AuCoLa2 [Amm2] / DFT-r2SCAN / net magnetization: 0.00 μB/atom
Zr2TiPd3 [Cmmm] / DFT-r2SCAN / net magnetization: 0.21 μB/atom
B3Li6O9Yb [P2_1/c] / DFT-r2SCAN / net magnetization: 0.05 μB/atom
C12H12CoN10O10S2 [P-1] / r2SCAN+rVV10 / net magnetization: 0.06 μB/atom